{"compound": "single copper adatom on copper (111) with germanium on a quarter of the top-layer lattice sites", "method": "transition-state theory on r2SCAN+rVV10", "remark": "not checked against measurements; the added element's arrangement is assumed", "site-to-site jump frequency per path along the easiest direction at 25 °C [s⁻¹]": 2.5e+10, "site-to-site jump frequency per path along the easiest direction at 100 °C [s⁻¹]": 5.7e+10}
{"compound": "adsorbed Cu monomer on compressively strained Ru(0001) (1.5%, biaxial)", "method": "transition-state theory on RPBE with r2SCAN+rVV10's prefactor", "remark": "not checked against measurements; only a scale, as the barrier is under 3 kT", "site-to-site jump frequency per path along the easiest direction at 100 °C [s⁻¹]": 1.1e+11, "site-to-site jump frequency per path along the easiest direction at 250 °C [s⁻¹]": 2.4e+11, "site-to-site jump frequency per path along the easiest direction at 400 °C [s⁻¹]": 3.9e+11}